{"formula": "SnSiSe4", "sg": "P-42c", "case": "electrons", "xc": "HSE06 + SOC", "highest power factor over relaxation time (300 K) [×10¹⁰ W/(m K² s)]": 2.8, "highest power factor over relaxation time (600 K) [×10¹⁰ W/(m K² s)]": 9.0, "highest power factor over relaxation time (900 K) [×10¹⁰ W/(m K² s)]": 17}
{"formula": "tetragonal LaZn2PN4", "sg": "No. 121", "xc": "DFT (r2SCAN)", "remark": "signs depend on the cell's orientation", "piezoelectric stress coefficient (e14) [C/m²]": -0.25, "piezoelectric stress coefficient (e36) [C/m²]": -0.67}